When Ti(C$_{6}$H$_{6}$)$_{2}$ adsorbed on Ti$_{5}$Si$_{3}$(0001) exposing both Si and Ti atoms is calculated with r²SCAN+rVV10//rev-vdW-DF2 (remark: the same calculation in rev-vdW-DF2 missed its lab check; run without spin, with rev-vdW-DF2's change with spin added), the ΔE$_{ads}$ (negative for stable adsorption) is -2.69 eV and the formation energy w.r.t. Ti(s) + CH$_{4}$(g) + H$_{2}$(g) is 11.62 eV.